{"formula": "AlBNP", "sg": "Cm", "case": "-0.5% uniaxial strain along [001]", "xc": "revPBE", "mean atomic volume [Å³ per atom]": 12.3}